Computed values

Within DFT-HSE06, F_O in magnesia (MgO) (energetically preferred configuration in each charge state) (remark: not checked against measurements) is found to have a relaxation volume for q = +1, E_F at the VBM of 2.0 Å³, a charge-state +1 relaxation volume, Fermi level pinned to the conduction band edge of 12.4 Å³, a rate of change of the formation energy with equibiaxial tensile strain in (001), charge +1, Fermi level at the top of the valence band of -29 meV/% and a formation energy strain slope, uniaxial tension ∥ [110], q = +1, E_F − E_VBM = 0 of -14 meV/%.
a 2-atom Ni cluster on bare θ-TaN(0001), ending in Ta (lowest form found, unreacted with the surface) was studied in RPBE (remark: the same calculation in r2SCAN+rVV10 missed its lab check), where its energy released per atom when isolated adatoms aggregate into the cluster (positive if exothermic) equals -0.02 eV, its reaction energy for cluster(N) → cluster(N−1) + isolated adatom, all adsorbed equals -0.04 eV, its formation energy per atom relative to the bulk metal equals -0.41 eV and its E_bind per atom, free-atom reference (positive = stable) equals 4.54 eV.
A Vac_O-Vac_Sr pair in tetragonal strontium titanium oxide (charge +1, spin 1/2, on the O site with 4 Sr and 2 Ti at a mean 2.49 Å, about C1 symmetry, nucleus: O with 2 Ti at 1.87 to 1.94 Å and 3 Sr at 2.77 to 2.84 Å, 2.68 Å from the atom with the most spin) was studied in r2SCAN on HSE06 geometries (remark: this charge is never the stable one; some of the distortion may be the host's own), where its ¹⁷O nuclear quadrupole coupling e²Qq/h equals -0.81 MHz and its spin density integrated over the atom's Voronoi cell equals 0.019 electrons.
the bond-breaking step that turns adsorbed Ti(NH)Br4 into adsorbed Ti(NH)Br3 plus bromine adatom on N/Ti-terminated TiN(100) was studied in harmonic transition-state theory on optB88-vdW//rev-vdW-DF2 (remark: the same calculation in rev-vdW-DF2 missed its lab check on barriers), where its log₁₀ of the forward rate constant k_f (s⁻¹) at 200 °C equals 8.7, its log₁₀ of the forward rate constant k_f (s⁻¹) at 300 °C equals 9.4, its log₁₀ of the forward rate constant k_f (s⁻¹) at 400 °C equals 9.8 and its log10 of the backward rate constant in site⁻¹ s⁻¹ at 300 °C and unit coverages equals 1.3.
A Cl atom (bonded to Hf, and to 2 Mo of the surface) of intact adsorbed HfCl4 on bare Mo(110) (coverage 0.89 per nm²) was studied in r2SCAN on r2SCAN+rVV10 geometries, where its Bader charge on Cl in the ground state equals -0.69 e, its Bader charge of Cl with the core hole (hole charge included) equals -0.12 e and its Bader electron gain ΔN of the adsorbate in response to core ionization (overestimates the transferred charge) equals 0.57.
Within ωB97M-V/SMD//B3LYP-D4 with 12 explicit outer waters, the aqueous half-reaction [Ir(NH3)3(H2O)3]⁴⁺ + e⁻ ⇌ [Ir(NH3)3(H2O)3]³⁺ (remark: the method's mean absolute error on like measurements is 0.19 V; a ligand is largely a radical, so the oxidation state is only formal) is found to have a standard reduction potential vs. SHE of 3.44 V.
the gas-phase ligand exchange Si(CH3)3(N(CH3)2) + Zn(C2H5)2 → Si(CH2CH3)(CH3)3 + Zn(N(CH3)2)(C2H5) was studied in r2SCAN-D4//ωB97X-D3(BJ) (remark: not checked against measurements), where its heat of reaction ΔH at 298 K equals 14.5 kJ/mol.
Within TASK, an O vacancy near the o-Hf0.5Zr0.5O2(100)/a-SiO2 interface (d = 5.7 Å from interface 2 into the orthorhombic Hf0.5Zr0.5O2 layer, nearest neighbours 2 Hf, 1 Zr) (remark: one site in one model; a metastable level in HSE06; the defect moves or rebonds away from this site; a nearby site is lower; a lower state of another sort isn't counted; the same calculation in HSE06 missed its lab check) is found to have a CTL (+2/+1) relative to the o-Hf0.5Zr0.5O2 VBM of 4.76 eV.
Within DFT-HSE06, As_O in monoclinic zirconium oxide (space group P2_1/c) (4e site, 3 Zr + 1 O neighbors, mean distance 2.21 Å) is found to have a shortest As–O bond length, q = +5 of 1.77 Å, a Δr(As) from the lattice site, q = +5 of 1.78 Å, a shortest As–O bond length, q = +3 of 1.80 Å, a Δr(As) from the lattice site, q = +3 of 1.36 Å, a shortest As–O bond length, q = +1 of 1.97 Å and a Δr(As) from the lattice site, q = +1 of 1.40 Å.
the gas-phase dissociative electron attachment e⁻ + MoCl(NCMe) → Mo(NCMe) + Cl⁻ (NCMe: acetonitrile) was studied in r2SCAN-D4//ωB97X-D3(BJ) (remark: not checked against measurements; a ground state's spin is unsure), where its thermochemical threshold E_th(0 K) equals 0.94 eV.
N at a vacancy trap site in cobalt metal (Co) (space group P6_3/mmc) (ferromagnetic state, vacancies in thermal equilibrium, NH3 and H2 partial pressures both 1 bar, provided no compound forms) was studied in PBEsol on rescaled RPBE geometries (remark: not checked against measurements), where its log10 of the equilibrium concentration of dissolved N in atoms per host atom at 100 °C equals -33.4, its log10 of the equilibrium concentration of dissolved N in atoms per host atom at 400 °C equals -17.6 and its log10 of the equilibrium concentration of dissolved N in atoms per host atom at 800 °C equals -10.1.
Within B2GP-PLYP-D3(BJ)//ωB97X-D3(BJ), the gas-phase dissociative ionization e⁻ + GeMe(NH2)3 → GeMe(NH2)2⁺ + NH2 + 2 e⁻ (remark: not checked against measurements) is found to have a thermochemical threshold E_th(0 K) of 9.58 eV.
the formation of the Al(OH)⁺/O⁻ ion pair in electron collisions with free AlO(OH) molecules was studied in r2SCAN-D4//ωB97X-D3(BJ) (remark: not checked against measurements), where its thermochemical threshold E_th(0 K) equals 11.76 eV.
Within RPBE ΔSCF on r2SCAN+rVV10 geometries, an Al atom (in C2H6Al; bonded to 2 C, and to O and 2 Ru of the surface) of reacted AlMe3 (split into C2H6Al (on O and Ru) and CH3 (on Ru)) on Ru(0001), with a quarter layer of O in hcp hollows (2×2) (coverage 0.99 per nm²) (remark: not checked against measurements; other products may be lower) is found to have a core-level Al 2p3/2 binding-energy shift (relative to Al bonded to 3 C in gaseous AlMe3, after adding the adsorbate-free surface's work function) of -1.37 eV.
Within r2SCAN with semicore states, an O atom (bonded to 2 In and 1 Ga at 1.83 to 2.20 Å) in a-In–Ga–Zn–O with cation ratio In:Ga:Zn = 2:2:1 (sample 6, generated by quenching, no defect introduced) (remark: such values missed their lab check; a learned potential made the glass) is found to have a ¹⁷O quadrupole coupling constant (C_Q) of 3.83 MHz.
Li5Sn2 (space group R-3m) (cell and coordinates from the r²SCAN meta-GGA) was studied in DFT-HSE06, where its ρ₀λ product along a (constant mean free path approximation) equals 23.8 ×10⁻¹⁶ Ω m², its ρλ along the c axis at constant λ equals 29.0 ×10⁻¹⁶ Ω m² and its resistivity scaling figure of merit ρλ (constant-λ approximation, from orientation-averaged σ) equals 25.3 ×10⁻¹⁶ Ω m².
Ga_Dy in dysprosium(III) oxide (Dy2O3) (space group Ia-3) (at the 8a Wyckoff position with 6 O nearest neighbours, average distance 2.28 Å) was studied in DFT-r2SCAN, where its shortest Ga–O bond length, q = +2 equals 1.92 Å, its Δr(Ga) from the lattice site, q = +2 equals 0.38 Å, its shortest Ga–O bond length, q = +1 equals 2.00 Å and its Δr(Ga) from the lattice site, q = +1 equals 0.16 Å.
Within rev-vdW-DF2//r2SCAN+rVV10, the etch step (*O)Si(OH)3 + H2O(g) → *OH + Si(OH)4(g) (H2O breaking the last Si-O back bond; once the site has reacted with 1 H2O) on OH-terminated a-SiO2, 4.1 OH/nm² (Si site, starting Si-O bonds (Å): 1.61, 1.62, 1.63, 1.64, cell 1.45 nm²) (remark: r2SCAN+rVV10 missed its lab check on barriers; a higher saddle may lie on the way; one patch of a glass that a learned potential made; one site of one small amorphous model; the surface is metastable, as it has a lower form) is found to have a barrier height measured from the adsorbed state of 1.59 eV, a ΔE_TS (relative to the separated reactants) of 0.85 eV, a reverse barrier from the adsorbed products of 1.30 eV and a largest cumulative energy rise from any state to a later one on the reaction and desorption pathway of 1.59 eV.
the reaction cyclo[CCH2CHCHCHCHCH2CH]* → cyclo[CCH2CHCHCHCHCHCH]* + H* on Al-terminated θ-CuAl2(001) was studied in r2SCAN+rVV10//rev-vdW-DF2 (remark: not checked against measurements), where its reaction energy at infinite separation of the adsorbed species equals 0.30 eV.
Within DFT-r2SCAN, N_i in aluminium (Al) (space group Fm-3m) (NH3 and H2 partial pressures of 1 bar each, compound formation neglected) (remark: this method missed its lab check on heats of solution; beyond the dilute limit, so only a formal value) is found to have a log10 of the equilibrium concentration of dissolved N in atoms per host atom at 100 °C of 3.5, a log10 of the equilibrium concentration of dissolved N in atoms per host atom at 400 °C of 2.6 and a log10 of the equilibrium concentration of dissolved N in atoms per host atom at 800 °C of 2.3.
Within ωB97M-V/C-PCM//B3LYP-D4, the aqueous cleavage of the Si-O bond of SiF2-O in the ring SiF2O(SiH2O)2 (a cluster model of strained SiO2) by HF2⁻ (3 further explicit waters, etchant at 1 mol/L, associative path) (remark: this method missed its lab check; the change with temperature is unreliable) is found to have a log10 of the Eyring rate constant per bond (s⁻¹) at 80 °C and 1 M etchant of 7.2.
CoCp(CO)2 adsorbed on Si-terminated CoSi2(111) precovered with 16.1 Si per nm² (1.49 nm² cell) was studied in optB88-vdW//rev-vdW-DF2 (remark: the same calculation in rev-vdW-DF2 missed its lab check on clean surfaces), where its E_ads (negative if bound) equals -0.96 eV and its change in adsorption energy relative to the clean surface (positive = weaker binding) equals 0.36 eV.
polar orthorhombic (Pca21) Hf0.5Zr0.5O2 with Mn on 3.12% of the cation sites and compensating vacancies on 1.56% of the O sites (stress-free, one quasi-random Zr16Hf15MnO63 cell, uniform polarization reversal with oxygen crossing the cation planes, through Pbcm) was studied in HSE06 on r2SCAN+rVV10 geometries, where its calculated VBM–CBM gap (at the transition state) equals 3.68 eV.
A Zn atom (bonded to 4 O at 1.89 to 2.04 Å) (the lower in coupling of 2 such) in amorphous In-Zn-O with In:Zn = 1:3 (sample 3, generated by quenching, no defect introduced) was studied in LAK on r2SCAN geometries (remark: such values missed their lab check; a learned potential made the glass), where its ⁶⁷Zn quadrupolar coupling constant C_Q equals -26.2 MHz.
A Zn atom (bonded to 5 O; to 4 O without the defect; 3.86 Å from the defect) at an O vacancy holding one H (charge -1; as H on metal; the missing O was bonded to 2 Ga and 2 Zn; nearest metals Ga at 1.8 Å, Ga at 2.2 Å, Zn at 2.4 Å, Zn at 2.6 Å and Zn at 2.9 Å) in a-In–Ga–Zn–O with cation ratio In:Ga:Zn = 1:3:6 was studied in DFT-r2SCAN (remark: not checked against measurements; a learned potential made the glass; metals trap two of the electrons, and in HSE06 such forms are almost never as stable as charge +1; without the cell's charged background, about 0.2 eV higher per unit of positive charge; with the core hole its sign may differ), where its Zn 1s BE shift (initial state only) vs. mean Zn BE of the defect-free film equals -0.12 eV and its Zn 1s binding energy shift in the initial-state approximation, relative to the same atom without the defect equals -0.29 eV.
C on O's site next to Si on Hf's site in monoclinic HfO2 (space group P21/c) (charge +4, at a 3-fold site of O, C1 symmetry, local vibrational mode: the 2nd highest of 3, mainly a stretch of O-C) was studied in DFT-r2SCAN (remark: its lab check passed, but had no case like this), where its harmonic wavenumber equals 1355 cm-1, its harmonic frequency with ¹³C substituted for ¹²C at the defect C atom equals 1320 cm-1 and its ¹⁸O-labelled mode wavenumber in the harmonic approximation (label replacing one ¹⁶O at 1.30 Å from the C of the defect) equals 1333 cm-1.
Within DFT-r2SCAN, AlN in the wurtzite structure (ε_biax = -3%, (0001) film, single ferroelectric domain) (remark: not checked against measurements) is found to have a piezoelectric stress constant e33 of 0.98 C/m², a piezoelectric stress constant e31 of -0.75 C/m², a piezoelectric stress constant e15 of -0.52 C/m² and a thin-film piezoelectric stress constant e31,f (clamped) of -0.98 C/m².
rocksalt-structured ZnO with 8.33% of its cation sites taken by Li and 8.33% by Ga (relaxed lattice parameters and positions (zero stress), one Zn40Li4Ga4O48 SQS, no configurational averaging) was studied in HSE06 on r2SCAN+rVV10 geometries (remark: the same calculation in r2SCAN+rVV10 missed its lab check), where its energy difference from the wurtzite phase, E − E_wurtzite equals 192.8 meV per formula unit.
Within ωB97M-V without VV10//ωB97X-D3(BJ), gaseous TeCl (name: tellurium monochloride) is found to have a μ of 1.47 D.
the gas-phase reaction Al(CH3)3 + SiF(OSiH3)3 → Al(CH3)2F + Si(CH3)(OSiH3)3 (second reactant: a molecular model of a fluoride; surface modeled: silica) was studied in ωB97M-V//ωB97X-D3(BJ) (remark: not checked against measurements), where its activation enthalpy at 298 K relative to the separated reactants on the singlet surface equals 37.2 kJ/mol.
SiF3I* → SiF3* + I* on the Si-terminated NbSi2(10-12) surface was studied in harmonic transition-state theory on optB88-vdW//rev-vdW-DF2 (remark: the same calculation in rev-vdW-DF2 missed its lab check on barriers), where its log₁₀ of the forward rate constant k_f (s⁻¹) at 200 °C equals 10.8, its log₁₀ of the forward rate constant k_f (s⁻¹) at 300 °C equals 11.0, its log₁₀ of the forward rate constant k_f (s⁻¹) at 400 °C equals 11.2, its log10 of the backward rate constant in site⁻¹ s⁻¹ at 300 °C and unit coverages equals -0.2 and its log10 γ at 300 °C, γ = reaction probability per gas-surface collision equals -2.0.
Within r2SCAN+rVV10, Ti on S's site in free-standing monolayer 1T-SnS2 (remark: the same atoms are lower as another defect; a lower bound, as the guest's own compounds aren't counted; not checked against measurements) is found to have an E^f[D^0] at the Sn-rich limit, with hcp Ti as the Ti reservoir of 1.26 eV and an E^f[D^0] at the S-rich limit, with hcp Ti as the Ti reservoir of 1.95 eV.